Calculated properties

crystal  space group  system  functional  calculated band gap E_g [eV]
Ga2Sc3N5  C2/m  ε_biax = -2.25% in the (001) plane  PBEsol  1.0